Computed values

With PBEsol, we obtain for AlGa2InP4 (space group I-42m) an elastic constant C33 of 123.1 GPa, an elastic constant C44 of 57.70 GPa, a ν_H of 0.264, a Vickers hardness predicted by an empirical model of 6.769 GPa, a longitudinal wave velocity of the polycrystalline aggregate of 5.965 km/s and a polycrystalline transverse sound velocity of 3.378 km/s. Calculations on GaN2Sc (space group R-3m) with PBEsol yield an elastic constant C33 of 428.9 GPa, an elastic constant C44 of 84.76 GPa, a ν_H of 0.292, a longitudinal wave velocity of the polycrystalline aggregate of 7.905 km/s, a polycrystalline transverse sound velocity of 4.284 km/s and a Debye temperature Θ_D from the average sound velocity of 654.9 K.